| crystal | symmetry | system | theory | remark | result |
|---|---|---|---|---|---|
| InGa2AlAs4 | R3m | - | r2SCAN | doubtful | one-third of the trace of the high-frequency dielectric tensor 10.98; static refractive index n(0) averaged over directions 3.314 |
| θ-manganese mononitride | I4/mmm, #139 | (001) in-plane biaxial strain of +1.6% | HSE06 | - | calculated bandgap 0.00 eV |